formula  space group  case  method  remark  result
3C-SiC  F-43m  Sn on C's site, charge +2, 2 unpaired electrons, no free-carrier scattering, 1e20 defects/cm³  HSE06 (partly with r2SCAN force constants) + T-matrix and Boltzmann transport  the same calculation in r2SCAN missed its lab check on dopants that give free carriers; leaves out scattering by the defect's spin or reorientation; rough, as its electronic state depends on the k-points  mean phonon-defect scattering rate at 2 THz (mass perturbation only) 1.2 ns⁻¹; mean phonon-defect scattering rate at 3 THz (mass perturbation only) 10 ns⁻¹; mean phonon-defect scattering rate at 4 THz (mass perturbation only) 79 ns⁻¹; mean phonon-defect scattering rate at 6 THz (mass perturbation only) 300 ns⁻¹; mean phonon-defect scattering rate at 8 THz (mass perturbation only) 83 ns⁻¹; mean phonon-defect scattering rate at 12 THz (mass perturbation only) 72 ns⁻¹
ZnInGaO4  R3m  Gd on Zn's site, ordered model, charge +1, no free-carrier scattering, 1e20 defects/cm³  r2SCAN + T-matrix and Boltzmann transport  this method missed its lab check on dopants that give free carriers; the real, disordered material conducts heat much less well  mean phonon-defect scattering rate at 0.5 THz (mass perturbation only) 0.011 ns⁻¹; mean phonon-defect scattering rate at 1 THz (mass perturbation only) 0.23 ns⁻¹; mean phonon-defect scattering rate at 1.5 THz (mass perturbation only) 1.9 ns⁻¹; mean phonon-defect scattering rate at 2 THz (mass perturbation only) 16 ns⁻¹; mean phonon-defect scattering rate at 3 THz (mass perturbation only) 42 ns⁻¹; mean phonon-defect scattering rate at 4 THz (mass perturbation only) 43 ns⁻¹